DFT results

We ran r²SCAN+rVV10 on the band of the antisymmetric La-O stretch of OH bonded to three La (mixed with the bend of OH bonded to three La; 4 modes per cell) on hydroxylated hexagonal La2O3(0001), with 10.0 OH per nm² (1.2 nm² cell) (remark: one of several forms of this termination; less sure, as it couples to atoms that were held) and found that its share of the named motion in the band is 51 %.

When the reaction HfCl3* + F* + SiCl4(g) → HfCl4* + SiFCl3(g) at a top Hf atom (originally bonded to 6 F) on HfF₄ surface with (1̄11) orientation (1.78 nm² cell) is calculated with HSE06-D3(BJ)//r²SCAN+rVV10 (remark: not checked against measurements; a state may be metastable), the reaction energy of the ligand's uptake is 0.31 eV.

We ran GGA-PBEsol on the band of the umbrella of CH3 bonded to Si (one mode per cell) at the reacting site after the step SiH3CH3(g) → SiH2CH3* + H* (at the two atoms of one dimer (bare Si and bare Si)) on Si₀.₂₅Ge₀.₇₅(001)-2×1 (clean) (2.5 nm² cell) (remark: not checked against measurements; the product may have lower forms) and found that its infrared intensity (per cell, field normal to the surface) is 0.5 km/mol.

When the product complex (PC) for the ligand exchange ReF₆(g) + AlH₃(g) → ReHF₅(g) + AlH₂F(g) (doublet) is calculated with r²SCAN-D4//ωB97X-D3(BJ) (remark: not checked against measurements; strong spin-orbit coupling is left out), the enthalpy at 298 K relative to the separated reactants is -199.8 kJ/mol.

When one Sc atom on free-standing monolayer 1T-TiS2 with one S vacancy in the upper face is calculated with r²SCAN+rVV10 (remark: this method missed its lab check; a lower state that displaces an atom of the sheet isn't counted), the binding energy (at its deepest site, against the free atom, positive if bound) is 5.77 eV, the energy relative to bulk Sc (at its deepest site) is -1.58 eV and the energy relative to an adatom on the pristine sheet (at its deepest site) is 0.40 eV.

When cation-codoped polar orthorhombic Hf₀.₅Zr₀.₅O₂ containing Y (6.25% of cation sites) and P (6.25% of cation sites) (stress-free, one quasi-random Hf14Zr14Y2P2O64 cell, single domain, axis 1 the long one and 3 along the polarization as counted from fluorite) is calculated with HSE06 (remark: not checked against measurements), the elastic constant C11 is 249 GPa, the elastic constant C22 is 301 GPa, the elastic constant C33 is 326 GPa, the elastic constant C23 is 118 GPa, the elastic constant C13 is 87 GPa and the elastic constant C12 is 85 GPa.

When the reaction O-H* + O-As(NMe2)2* → (O)2As(NMe2)* + HNMe2 (later ligand exchange; following O-H* + As(NMe2)3 → O-As(NMe2)2* + HNMe2; the grafted As is bonded to one O of the surface) on amorphous SiO₂ with 4.1 × 10¹⁴ OH groups/cm² (1.45 nm² cell) is calculated with HSE06-D3(BJ)//r²SCAN+rVV10 with a ωB97M-V cluster correction (remark: not checked against measurements; one patch of a glass that a learned potential made), the reaction energy (to the separated products) is 0.51 eV, the reaction energy (to the adsorbed products, before desorption) is 0.26 eV and the desorption energy of the gaseous product is 0.25 eV.

We ran rev-vdW-DF2 on the reaction Ru(acac)3* → Ru(CH3C(O)CC(CH3)O)(acac)2* + H* on Al-terminated RuAl(100) precovered with 2.5 CH3 per nm² (1.61 nm² cell, acac: acetylacetonate) (remark: this method missed its lab check on clean surfaces' barriers) and found that its activation barrier from the adsorbed reactant is 2.14 eV and its energy of the transition state less that on the clean surface, both relative to the gas is -0.03 eV.

When an O atom (bonded to 2 Ga and 1 Zn; 2.49 Å from the defect) at an O vacancy (charge +2; the missing O was bonded to 2 Ga and 1 Zn; nearest metals Ga at 1.6 Å, Ga at 2.0 Å, Zn at 2.4 Å, Ga at 3.3 Å and Zn at 3.3 Å) in amorphous In-Ga-Zn-O (In:Ga:Zn = 1:3:6) is calculated with r²SCAN (remark: not checked against measurements; a learned potential made the glass; includes a lasting rearrangement of the glass; without the cell's charged background, about 0.2 eV higher per unit of positive charge; with the core hole its sign may differ), the initial-state O 1s binding-energy shift (relative to its element's mean in the defect-free film) is -0.02 eV and the initial-state O 1s binding-energy shift (relative to the same atom without the defect) is 0.17 eV.

When the band of the Ru-O stretch of O bonded to C and three Ru (2 modes per cell) at the reacting site after the step MeOH → OMe* + H* (MeOH dissociates at a bond to H) on Ru(0001), with a quarter layer of O in hcp hollows (2×2) (1.0 nm² cell) is calculated with rev-vdW-DF2 (remark: the product may have lower forms), the mean length of the stretching bonds is 2.140 Å.

When zinc at the silicon position in β-silicon nitride (P6₃/m) (neutral, 2 unpaired electrons) is calculated with r²SCAN + T-matrix (remark: not checked against measurements; leaves out scattering by the defect's spin or reorientation; this method makes the pure crystal's conductivity far too high; the force constants are rough; sensitive to a small gap between the defect's levels), the lowest resonant phonon-scattering frequency (sharp or broad, from the scattering phase shifts) is 4.2 THz.

When fluorine at the oxygen position complexed with nitrogen at the oxygen position in HZO (Pc) (polar orthorhombic phase, Hf and Zr in alternate (001) planes, charge +1, spin 1/2, on the O site with 1 Hf and 2 Zr at a mean 2.11 Å and the O site with 2 Hf and 1 Zr at a mean 2.11 Å, about C1 symmetry, nucleus: F with 2 Zr at 2.14 to 2.29 Å and 1 Hf at 2.31 Å, part of the defect, 2.85 Å from the atom with the most spin) is calculated with r²SCAN on HSE06 geometries (remark: this charge is never the stable one), the net spin on the atom (in its Voronoi cell) is -0.002 electrons.